Formula	Symmetry	System	Functional	Remark	Surface energy σ [J m⁻²]
fct CoPt(110)	-	3.8 Å slab	r2SCAN	doubtful: it includes the strain energy of another functional's geometry	2.2
η2-AlCu(100)	-	15.9 Å slab	PET-OMAD-S (machine-learned potential)	-	1.7
InGaAl2O6	P-3m1	(10-10) surface, 11.0 Å film	PET-MAD-S 1.6+D3(BJ) (machine-learned potential)	-	1.5
CoAl(101̄0)	R3̄m, #166	4.6 Å slab	PET-OMat-S (machine-learned potential)	-	1.6
CoSbO₄(110)	Imma, #74	8.4 Å slab	vdW-DF	-	0.9
ordered Rb₀.₅K₀.₅Cl(110)	P4/mmm, #123	9.8 Å slab	PET-OMat-S (machine-learned potential)	-	0.1
PdSi	P4/nmm	(110) surface, 9.6 Å film	SevenNet-0 (machine-learned potential)	-	0.5
CoAgAl₂(110)	P4/mmm, #123	4.1 Å slab	MACE-MPA-0 (machine-learned potential)	-	1.4
ordered ZnS₀.₅Te₀.₅(112̄0)	P3m1, #156	4.0 Å slab	PET-OMat-S (machine-learned potential)	-	0.1
K2PtCl6-type Rb₂WCl₆(111)	-	11.4 Å slab	PBE	doubtful: it includes the strain energy of another functional's geometry	0.1
WMo₂(010)	Fmmm, #69	6.7 Å slab	PBE	doubtful: it includes the strain energy of another functional's geometry	3.0
ZrNb₂CN₂(001)	I4/mmm, #139	20.0 Å slab	PBEsol	-	1.2
beta-NaFeO2-type ZnGeN₂(100)	-	8.3 Å slab	PBE	-	1.5
V₂CO(112̄0)	R3̄m, #166	7.3 Å slab	PET-OMat-S (machine-learned potential)	-	2.0
GaAl₂Sb₂As(100)	Imm2, #44	6.4 Å slab	PBE+D3	doubtful: it includes the strain energy of another functional's geometry	0.8
CoNiSi₄(112̄0)	R3̄m, #166	7.5 Å slab	LDA	-	1.9